Crystal; Symmetry; Functional; Mean Li half-cell voltage on discharge to 0.05 V [V]; Lithium storage capacity with a lower cutoff voltage of 0.05 V [mAh/g]; ΔV/V (Li half-cell, discharged to 0.05 V) [%]
CuNbO3; C2/m; r2SCAN meta-GGA; 1.08; 852; 59
wolframite-type ScTaO4; -; r2SCAN meta-GGA; 0.80; 462; 53
NiMn2S4; Fd-3m; r2SCAN meta-GGA; 1.62; 722; 90
cubic CuTi2S4; -; r2SCAN+rVV10; 1.11; 746; 85
spinel TiS2; -; r2SCAN meta-GGA; 1.14; 957; 84
Sc2WO6; P42/mnm; r2SCAN meta-GGA; 1.50; 435; 37